First-principles data

## Mo$_{3}$Ti in Fm$\bar{3}$m
rev-vdW-DF2 results
volume: 15.5 Å³ per atom

## Ba$_{4}$CuZn in P4/mmm
HSE06 results
remark: without LO-TO splitting
top optical phonon: 103 cm⁻¹